First-principles data

1. La3CuAl3Si2 [P-62m]: r2SCAN heat of formation -0.58 eV atom⁻¹
2. TaNb2V3Mn6 [Cmmm]: MACE-MPA-0 (machine-learned potential) heat of formation -0.23 eV atom⁻¹
3. CuIn2 [Fm-3m]: HSE06 (remark: doubtful: it includes the strain energy of another functional's geometry) heat of formation -0.05 eV atom⁻¹
4. Sr2AuAl [R3m]: r²SCAN+D3(BJ)-ATM+SOC heat of formation -0.52 eV atom⁻¹
5. HfZr3V4Ge4 [I4mm]: AM05 (remark: doubtful: it includes the strain energy of another functional's geometry) heat of formation -0.72 eV atom⁻¹
6. Tl2SnPbS3 [Cm]: LDA heat of formation -0.47 eV atom⁻¹
7. Ba3Mg3Pd3Zn2Cd [Cm]: r2SCAN heat of formation -0.44 eV atom⁻¹
8. orthorhombic PbF2: HSE06 (remark: doubtful: it includes the strain energy of another functional's geometry) heat of formation -2.40 eV atom⁻¹ [measured: formation enthalpy -664 kJ/mol (orthorhombic)]
9. Cd2Zn2TeS3 [Cm]: SevenNet-0 (machine-learned potential) heat of formation -0.62 eV atom⁻¹
10. ScHf3Zr [Cm]: PET-OMAD-S (machine-learned potential) heat of formation 0.04 eV atom⁻¹
11. Sr2Zn2GeSn [P-6m2]: HSE06 heat of formation -0.55 eV atom⁻¹
12. MgAg4P2 [P42/mnm]: r2SCAN heat of formation -0.04 eV atom⁻¹
13. LiBSiS4 [I-4]: PET-OMAD-S (machine-learned potential) heat of formation -0.77 eV atom⁻¹
14. Ba2Ag5BiSe6 [C2/m]: rev-vdW-DF2 (remark: doubtful: it includes the strain energy of another functional's geometry) heat of formation -0.71 eV atom⁻¹
15. Na3TaSe2S2 [Fmm2]: SevenNet-0 (machine-learned potential) heat of formation -1.04 eV atom⁻¹
16. MgCdSe2 [R3m]: RPA@r²SCAN heat of formation -1.12 eV atom⁻¹
17. MgPtPd2 [P4/mmm]: LDA heat of formation -0.52 eV atom⁻¹
18. YPt4In [F-43m]: HSE06 heat of formation -0.95 eV atom⁻¹
19. Al4Te4BrClI2 [P1]: r²SCAN+D3(BJ) heat of formation -0.88 eV atom⁻¹
20. CaHOAt [C2/m]: HSE06 heat of formation -1.98 eV atom⁻¹
21. SrMg3S4 [P4/mmm]: PET-OMAD-S (machine-learned potential) heat of formation -1.56 eV atom⁻¹
22. Nb4B2SnS [P-6m2]: r2SCAN heat of formation -0.77 eV atom⁻¹
23. BaSbO3 [P-1]: HSE06 heat of formation -2.01 eV atom⁻¹
24. BaSrSi [F-43m]: PET-MAD-S 1.6+D3(BJ) (machine-learned potential) heat of formation -0.45 eV atom⁻¹